First-principles data

InGaSSe [R3m, #160], 2D form, 2L / rev-vdW-DF2 (remark: doubtful) / valence band maximum below the vacuum level: 6.08 eV
Ta2O5 [Cmmm], (010) surface, 19.7 Å film / DFT-PBEsol / valence band maximum below the vacuum level: 5.66 eV